{"formula": "orthorhombic Mn2SnSb", "sg": "Pnma, orthorhombic", "xc": "r²SCAN", "density [g/cm^3]": 6.89, "decomposition energy (negative if stable) [meV atom⁻¹]": 17, "crystal binding energy relative to isolated atoms [eV per atom]": 3.19, "total density of states (TDOS) at EF [per eV per atom]": 0.34}
{"formula": "monoclinic Sc2Mn3Al2B3", "sg": "C2/m, monoclinic", "xc": "r²SCAN", "density [g/cm^3]": 4.26, "decomposition energy (negative if stable) [meV atom⁻¹]": 202, "crystal binding energy relative to isolated atoms [eV per atom]": 4.72, "total density of states (TDOS) at EF [per eV per atom]": 0.41}
{"formula": "monoclinic NaWSi2", "sg": "C2/m, monoclinic", "xc": "r²SCAN", "density [g/cm^3]": 5.86, "decomposition energy (negative if stable) [meV atom⁻¹]": 66, "crystal binding energy relative to isolated atoms [eV per atom]": 4.76, "total density of states (TDOS) at EF [per eV per atom]": 0.23}
{"formula": "orthorhombic ScGeNbO6", "sg": "Pbcn, orthorhombic", "xc": "r²SCAN", "density [g/cm^3]": 5.24, "decomposition energy (negative if stable) [meV atom⁻¹]": 53, "crystal binding energy relative to isolated atoms [eV per atom]": 6.28}
{"formula": "monoclinic Sr3IrO5", "sg": "C2/c, monoclinic", "xc": "r²SCAN", "density [g/cm^3]": 6.77, "decomposition energy (negative if stable) [meV atom⁻¹]": 16, "crystal binding energy relative to isolated atoms [eV per atom]": 5.34}
{"formula": "tetragonal MgMoF8", "sg": "P-421m, tetragonal", "xc": "r²SCAN+rVV10", "density [g/cm^3]": 3.59, "decomposition energy (negative if stable) [meV atom⁻¹]": 40, "crystal binding energy relative to isolated atoms [eV per atom]": 4.51}
{"formula": "tetragonal Sr4ON2", "sg": "P4122, tetragonal", "xc": "r²SCAN", "density [g/cm^3]": 4.25, "decomposition energy (negative if stable) [meV atom⁻¹]": 70, "crystal binding energy relative to isolated atoms [eV per atom]": 4.07, "total density of states (TDOS) at EF [per eV per atom]": 0.02}
{"formula": "monoclinic Au2InSn2Si3", "sg": "C2/m, monoclinic", "xc": "r²SCAN", "density [g/cm^3]": 7.65, "decomposition energy (negative if stable) [meV atom⁻¹]": 59, "crystal binding energy relative to isolated atoms [eV per atom]": 3.77, "total density of states (TDOS) at EF [per eV per atom]": 0.22}
{"formula": "orthorhombic Ga2GeO5", "sg": "Pnnm, orthorhombic", "xc": "r²SCAN+U", "density [g/cm^3]": 4.96, "expt.": "density = 4.98 g/cm³"}
{"formula": "CsRbCu4F12", "sg": "Pmn21", "xc": "r²SCAN+rVV10", "density [g/cm^3]": 4.56, "decomposition energy (negative if stable) [meV atom⁻¹]": -2, "crystal binding energy relative to isolated atoms [eV per atom]": 3.76}
{"formula": "tetragonal VSbO4", "sg": "I41md, tetragonal", "xc": "r²SCAN+U", "density [g/cm^3]": 5.94, "expt.": "VSbO4 (P42/mnm): density = 5980 kg/m³, or 5.98 g/cm³"}
{"formula": "orthorhombic BiOsO4", "sg": "Pnna, orthorhombic", "xc": "r²SCAN", "density [g/cm^3]": 9.88, "decomposition energy (negative if stable) [meV atom⁻¹]": 7, "crystal binding energy relative to isolated atoms [eV per atom]": 4.86}
{"formula": "orthorhombic PAt3O4", "sg": "Fdd2, orthorhombic", "xc": "r²SCAN+rVV10", "density [g/cm^3]": 5.44, "decomposition energy (negative if stable) [meV atom⁻¹]": 27}
{"formula": "tetragonal Co2RhPd2", "sg": "I4/mmm, tetragonal", "xc": "r²SCAN", "density [g/cm^3]": 10.77, "decomposition energy (negative if stable) [meV atom⁻¹]": 14, "crystal binding energy relative to isolated atoms [eV per atom]": 4.62, "total density of states (TDOS) at EF [per eV per atom]": 0.79}
{"formula": "rhombohedral Ca3IrO6", "sg": "R-3, rhombohedral", "xc": "r²SCAN", "density [g/cm^3]": 4.91, "decomposition energy (negative if stable) [meV atom⁻¹]": -48, "crystal binding energy relative to isolated atoms [eV per atom]": 5.41}
{"formula": "CoRu3As8", "sg": "P2/m", "xc": "r²SCAN", "density [g/cm^3]": 8.02, "decomposition energy (negative if stable) [meV atom⁻¹]": 18, "crystal binding energy relative to isolated atoms [eV per atom]": 4.27}
{"formula": "orthorhombic NiCuSi2", "sg": "Pmc21, orthorhombic", "case": "without spin polarization", "xc": "r²SCAN", "density [g/cm^3]": 5.78, "crystal binding energy relative to isolated atoms [eV per atom]": 4.61, "total density of states (TDOS) at EF [per eV per atom]": 0.348}
{"formula": "orthorhombic La2Ni", "sg": "Pnma, orthorhombic", "case": "without spin polarization", "xc": "r²SCAN", "density [g/cm^3]": 6.91, "crystal binding energy relative to isolated atoms [eV per atom]": 4.38, "total density of states (TDOS) at EF [per eV per atom]": 0.95}
{"formula": "BaFe6O10", "sg": "Fm-3", "xc": "r²SCAN+U", "density [g/cm^3]": 3.65}
{"formula": "triclinic Na4MoSe5", "sg": "P-1, triclinic", "xc": "r²SCAN", "density [g/cm^3]": 3.32, "decomposition energy (negative if stable) [meV atom⁻¹]": 114, "crystal binding energy relative to isolated atoms [eV per atom]": 3.15, "total density of states (TDOS) at EF [per eV per atom]": 0.19}
{"formula": "HfTi2O6", "sg": "R-3m", "xc": "r²SCAN", "density [g/cm^3]": 5.33, "decomposition energy (negative if stable) [meV atom⁻¹]": 270, "crystal binding energy relative to isolated atoms [eV per atom]": 6.86}
{"formula": "orthorhombic Ba2SrGe2", "sg": "Pnma, orthorhombic", "xc": "r²SCAN", "density [g/cm^3]": 4.77, "decomposition energy (negative if stable) [meV atom⁻¹]": 41, "crystal binding energy relative to isolated atoms [eV per atom]": 3.37}
{"formula": "orthorhombic Ba3MgMn6Cu2As6Te2", "sg": "Imm2, orthorhombic", "xc": "r²SCAN", "density [g/cm^3]": 5.57, "decomposition energy (negative if stable) [meV atom⁻¹]": 95, "crystal binding energy relative to isolated atoms [eV per atom]": 3.65}
{"formula": "orthorhombic NiSe2", "sg": "Pnma, orthorhombic", "xc": "r²SCAN+rVV10", "density [g/cm^3]": 6.57, "decomposition energy (negative if stable) [meV atom⁻¹]": 52, "crystal binding energy relative to isolated atoms [eV per atom]": 3.73, "total density of states (TDOS) at EF [per eV per atom]": 0.42, "expt.": "NiSe2 (Pa-3): density = 6.7948 g/cm³ (300 K)"}
{"formula": "monoclinic Co3In2P4", "sg": "P21/m, monoclinic", "xc": "r²SCAN+rVV10", "density [g/cm^3]": 6.44, "decomposition energy (negative if stable) [meV atom⁻¹]": 90, "crystal binding energy relative to isolated atoms [eV per atom]": 4.17, "total density of states (TDOS) at EF [per eV per atom]": 0.36}
{"formula": "NiAu2ZrO4", "sg": "C2/c", "xc": "r²SCAN+U", "density [g/cm^3]": 9.40, "decomposition energy (negative if stable) [meV atom⁻¹]": 100}
{"formula": "orthorhombic K2LiCr3H12", "sg": "Pmna, orthorhombic", "xc": "r²SCAN", "density [g/cm^3]": 2.23, "crystal binding energy relative to isolated atoms [eV per atom]": 2.51}
{"formula": "tetragonal Ti5Fe4Ru", "sg": "P4/m, tetragonal", "xc": "r²SCAN", "density [g/cm^3]": 7.17, "decomposition energy (negative if stable) [meV atom⁻¹]": 11, "crystal binding energy relative to isolated atoms [eV per atom]": 5.18, "total density of states (TDOS) at EF [per eV per atom]": 0.21}
{"formula": "cubic TaO", "sg": "Pm-3m, cubic", "xc": "r²SCAN", "density [g/cm^3]": 13.17, "crystal binding energy relative to isolated atoms [eV per atom]": 7.56, "total density of states (TDOS) at EF [per eV per atom]": 0.266}
{"formula": "monoclinic Ca3Ga3As4", "sg": "C2/m, monoclinic", "xc": "r²SCAN", "density [g/cm^3]": 4.16, "decomposition energy (negative if stable) [meV atom⁻¹]": 38, "crystal binding energy relative to isolated atoms [eV per atom]": 3.54}
{"formula": "BiGa3O6", "sg": "Pnma", "xc": "r²SCAN+rVV10", "density [g/cm^3]": 7.78, "decomposition energy (negative if stable) [meV atom⁻¹]": 55, "crystal binding energy relative to isolated atoms [eV per atom]": 4.78}
{"formula": "KNaBaSrIr6Ge6", "sg": "Pmm2", "xc": "r²SCAN", "density [g/cm^3]": 9.24, "decomposition energy (negative if stable) [meV atom⁻¹]": 23, "crystal binding energy relative to isolated atoms [eV per atom]": 5.06, "total density of states (TDOS) at EF [per eV per atom]": 0.27}